* tetragonal Pd<sub>5</sub>AuP (P4/mmm): r2SCAN mean Bader charge (Pd) 0.01 e, mean Bader charge (Au) -0.19 e, mean Bader charge (P) 0.14 e
* LaRh2Bi2 (P21/m): r2SCAN states at Fermi level with spin-orbit coupling 0.64 per eV per atom